formula; symmetry; case; functional; remark; result
tetragonal Pt₂Si; -; -1% (001) biaxial strain; PBE; -; "DOS within ~0.2 eV of E_F 0.238 states/eV per atom; average Fermi velocity 11.02 10⁵ m/s; energy relative to the unstrained structure 3.278 meV per atom; half-trace of the in-plane stress tensor (compression negative) -3.505 GPa"
tetragonal VSb₂; #140; lattice fixed to that of TiSb₂; PBE; -; "DOS within ~0.2 eV of E_F 0.894 states/eV per atom; spin polarization near the Fermi level -0.87 %; largest on-site spin moment 0.227 μ_B"
inverse perovskite La₃InN; -; -; TPSS; -; DOS within ~0.2 eV of E_F 0.522 states/eV per atom
SiC; P-6m2; -; LDA; -; "DOS within ~0.2 eV of E_F 0.285 states/eV per atom; average Fermi velocity 10.72 10⁵ m/s"
ZrTe; P-6m2; -1.2% uniaxial strain along [0001]; r²SCAN; doubtful; DOS within ~0.2 eV of E_F 0.149 states/eV per atom
A15 V3Pt; Pm-3n; -; LAK; -; DOS within ~0.2 eV of E_F 1.230 states/eV per atom
D022 NbAl₃; #139; -; PBE+rVV10L; -; "DOS within ~0.2 eV of E_F 0.136 states/eV per atom; directionally averaged resistivity–mean free path product 73.00 10⁻¹⁶ Ω m²; ρλ figure of merit for basal-plane transport 80.94 10⁻¹⁶ Ω m²"
B2 TiRu; -; under biaxial strain of +3% in the (110) plane, other dimensions fixed; LDA; -; "DOS within ~0.2 eV of E_F 0.270 states/eV per atom; average Fermi velocity 6.798 10⁵ m/s; orientationally averaged unscreened plasma frequency 4.630 eV; directionally averaged resistivity–mean free path product 15.73 10⁻¹⁶ Ω m²"
RuPtAgGa; F-43m; on the lattice of RuPtAgAl; r²SCAN; -; "DOS within ~0.2 eV of E_F 0.850 states/eV per atom; average Fermi velocity 3.792 10⁵ m/s; orientationally averaged unscreened plasma frequency 5.225 eV; directionally averaged resistivity–mean free path product 7.751 10⁻¹⁶ Ω m²"
tetragonal ZrRuPtSi₂; #119; -; LAK; -; DOS within ~0.2 eV of E_F 0.341 states/eV per atom
rock-salt NbC; -; +1.6% (001) biaxial strain; revPBE; -; "DOS within ~0.2 eV of E_F 0.388 states/eV per atom; average Fermi velocity 7.760 10⁵ m/s; energy relative to the unstrained structure 11.16 meV per atom; half-trace of the in-plane stress tensor (compression negative) 9.927 GPa"
tetragonal CoNiSn₂; #123; -; r²SCAN; -; "DOS within ~0.2 eV of E_F 0.613 states/eV per atom; average Fermi velocity 4.042 10⁵ m/s; polycrystalline shear modulus in the Voigt-Reuss-Hill approximation 15.59 GPa; E_Hill 45.04 GPa; elastic stiffness constant C11 170.6 GPa; elastic stiffness constant C12 123.8 GPa"
hexagonal MoP; -; -; PBE; -; "DOS within ~0.2 eV of E_F 0.414 states/eV per atom; average Fermi velocity 5.919 10⁵ m/s"
GaCu2; I4/mmm; on the lattice of ScCu2; PW91; -; "DOS within ~0.2 eV of E_F 0.305 states/eV per atom; average Fermi velocity 10.39 10⁵ m/s"
WAlN2; P3m1; -; vdW-DF-cx; -; "DOS within ~0.2 eV of E_F 0.677 states/eV per atom; average Fermi velocity 2.408 10⁵ m/s"
TiMoN; I41md; -; PBEsol; -; "DOS within ~0.2 eV of E_F 0.820 states/eV per atom; orientationally averaged unscreened plasma frequency 3.156 eV; Drude ħω_p (ab-plane component) 3.509 eV; free-carrier plasma energy in the c direction 2.294 eV; directionally averaged resistivity–mean free path product 12.77 10⁻¹⁶ Ω m²; ρλ figure of merit for basal-plane transport 10.82 10⁻¹⁶ Ω m²"
hexagonal TiWTaC; #187; -; r²SCAN; -; DOS within ~0.2 eV of E_F 0.754 states/eV per atom
trigonal Ag₂CuAl; #156; -; PBE; -; "DOS within ~0.2 eV of E_F 0.289 states/eV per atom; average Fermi velocity 8.708 10⁵ m/s"
orthorhombic TaTiGe₂Si₂; #22; -; PBEsol; -; "DOS within ~0.2 eV of E_F 0.281 states/eV per atom; orientationally averaged unscreened plasma frequency 4.237 eV; directionally averaged resistivity–mean free path product 20.07 10⁻¹⁶ Ω m²"
cubic VRuSi; #216; -; r²SCAN; -; "DOS within ~0.2 eV of E_F 1.498 states/eV per atom; average Fermi velocity 2.391 10⁵ m/s"
hexagonal YAuGa; #194; -; PBEsol; -; "DOS within ~0.2 eV of E_F 0.449 states/eV per atom; polycrystalline shear modulus in the Voigt-Reuss-Hill approximation 52.62 GPa; E_Hill 134.0 GPa; orientationally averaged unscreened plasma frequency 5.197 eV; Drude ħω_p (ab-plane component) 4.293 eV; free-carrier plasma energy in the c direction 6.646 eV"
Nb₂InC MAX phase; #194; -; PBEsol; -; DOS within ~0.2 eV of E_F 0.440 states/eV per atom
cubic LuH₂; -; -; LDA; -; "DOS within ~0.2 eV of E_F 0.193 states/eV per atom; average Fermi velocity 7.104 10⁵ m/s; orientationally averaged unscreened plasma frequency 5.136 eV; directionally averaged resistivity–mean free path product 13.54 10⁻¹⁶ Ω m²"
hexagonal ordered Zr₀.₅Hf₀.₅C; #187; -; LDA; -; DOS within ~0.2 eV of E_F 0.137 states/eV per atom